Simulation summary

(100)-oriented NbZrHf2N4 surface (I-4m2, #119), 4.5 Å thick layer
functional: r²SCAN
density of states within about 0.2 eV of the Fermi level: 0.447 states/eV per atom

Ni4Pt5Co (P4/mmm, #123)
functional: r²SCAN
remark: doubtful: it includes the strain energy of another functional's geometry
formation energy: -0.13 eV/atom

CsH2I (Pmmn, #59)
functional: WC
calculated widest gap near the Fermi level: 4.608 eV
calculated gap between filled and empty levels: 4.608 eV

hP12-tungsten diboride (P63/mmc, #194), substitutional Mn impurity at the W site, sublattice concentration 1/16
functional: r²SCAN+rVV10
density of states within about 0.4 eV of the Fermi level: 0.264 states/eV per atom

Pt2SSe (P-4m2, #115), substitutional Cl impurity at the S site, sublattice concentration 1/8
functional: r²SCAN
calculated widest gap near the Fermi level: 0.407 eV
calculated gap between filled and empty levels: 0.000 eV

Cd4Zn2Mg3Se9 (Cm, #8)
functional: PET-MAD-S 1.6 (machine-learned potential)
volume: 26.5 Å³/atom

Al6GaAs7 (R3, #146), neutral As vacancy (site 2 of 3), periodic cell with 56 atoms
functional: r²SCAN+rVV10
calculated widest gap near the Fermi level: 0.899 eV
calculated gap between filled and empty levels: 0.138 eV

Cu2NiCo (P3m1, #156), substitutional Pd impurity at the Co site, Pd doping level: 11.1%
functional: r²SCAN
density of states within about 0.4 eV of the Fermi level: 0.698 states/eV per atom
spin polarisation near the Fermi level: -59.13 %
net spin moment of the cell: 20.81 μB
largest spin moment on one atom: 1.981 μB

Ta4SrO11 (P6322, #182), substitutional Au impurity at the Ta site (site 1 of 2), sublattice concentration 1/8
functional: DSH
calculated widest gap near the Fermi level: 4.157 eV
calculated gap between filled and empty levels: 4.157 eV

Hf2CoSn (P21/m), (100) surface, 10.9 Å film
functional: r²SCAN
surface energy: 1.39 J/m2

Cs3SO4F (P-43m, #215)
functional: HSE06
calculated widest gap near the Fermi level: 6.227 eV
calculated gap between filled and empty levels: 6.227 eV

Au3Mg2Ca3 (P63/mcm, #193), neutral Au antisite on the Mg site, periodic cell with 32 atoms
functional: r²SCAN-L
density of states within about 0.4 eV of the Fermi level: 0.527 states/eV per atom

Bi2SnBa2 (P4/mbm, #127), neutral interstitial H, periodic cell with 30 atoms
functional: rev-vdW-DF2
density of states within about 0.4 eV of the Fermi level: 0.459 states/eV per atom

NiPtRhW (I-4m2, #119)
functional: r²SCAN
lattice constant a: 3.811 Å
lattice constant c: 7.546 Å

Zr3Au2In (P4/mmm)
functional: PET-OMAD-S (machine-learned potential)
shear modulus (Hill average): 42.74 GPa
Young's modulus (Hill average): 114.2 GPa
elastic constant C11: 140.9 GPa
elastic constant C12: 99.81 GPa
elastic constant C13: 98.52 GPa
elastic constant C33: 177.8 GPa

Ir3HfCa2 (P63/mmc, #194), neutral Ca vacancy, periodic cell with 36 atoms
functional: TM
density of states within about 0.4 eV of the Fermi level: 0.610 states/eV per atom

BaZrO3 (Imma), Sc substituting for Zr, 1 in 8
functional: r²SCAN
remark: doubtful: the moment doesn't fit the electron count, so bands are partly filled on this k-mesh
net spin moment of the cell: 0.748 μB
largest spin moment on one atom: 0.073 μB

RhCoV6 (Pm-3, #200)
functional: r²SCAN
Poisson's ratio (Hill average): 0.283
longitudinal speed of sound in a polycrystal: 7.142 km/s
transverse speed of sound in a polycrystal: 3.926 km/s
elastic Debye temperature: 556.1 K

GaAl2C (P63/mmc), (10-10) surface, 7.9 Å film
functional: HSE06
calculated band gap: 0.00 eV

Sn2InAg5Au4 (P3m1, #156), neutral Sn antisite on the In site, 48-site supercell, all Δμ = 0 relative to the elemental phases
functional: PBEsol
formation energy: 0.14 eV

B19′ TiPd
functional: PBEsol
density of states within about 0.4 eV of the Fermi level: 1.129 states/eV per atom

LaAuOS (Cmme), neutral Au vacancy, 32-atom cell, from the pure elements
functional: LDA
remark: doubtful: it includes the strain energy of another functional's geometry
formation energy: 0.98 eV

Pt3Pd9Hf2Sc2 (I4/mmm, #139)
functional: MACE-MPA-0 (machine-learned potential)
transverse speed of sound in a polycrystal: 2.588 km/s
elastic Debye temperature: 339.7 K

Mo2TaTi (Cmcm, #63)
functional: HSE12
density of states within about 0.2 eV of the Fermi level: 0.996 states/eV per atom

CuBaO6I (P312, #149)
functional: HSE06
calculated gap between filled and empty levels: 2.596 eV
largest spin moment on one atom: 1.086 μB

(010)-oriented AlZnCu4 surface (C2/m, #12), 7.0 Å thick layer
functional: EV93
calculated band gap: 0.00 eV

AlB5P5As (Pm, #6), neutral P vacancy (site 2 of 5), periodic cell with 24 atoms
functional: HSE06
remark: doubtful: the cell, or its vacuum, may be too small for this result
calculated widest gap near the Fermi level: 0.521 eV

MgMnVP2O8F2 (P-1), neutral F vacancy, 30-atom cell
functional: r²SCAN+rVV10
net spin moment of the cell: 13 μB
largest spin moment on one atom: 4.168 μB

RhRb3F6 (P-1, #2), neutral Rb vacancy (7-fold site), periodic cell with 30 atoms
functional: DD-RSH-CAM
remark: doubtful
calculated widest gap near the Fermi level: 4.405 eV

(11-20)-oriented AuSrP surface (P-6m2, #187), 6.4 Å thick layer
functional: PBEsol
density of states within about 0.2 eV of the Fermi level: 0.157 states/eV per atom

Mo2V (I4/mmm, #139)
functional: r²SCAN
density of states within about 0.2 eV of the Fermi level: 0.483 states/eV per atom
mean Fermi velocity: 7.116 10⁵ m/s

AlGa4Zn3Ca2 (P-4m2, #115)
functional: LDA
remark: doubtful
density of states within about 0.4 eV of the Fermi level: 0.301 states/eV per atom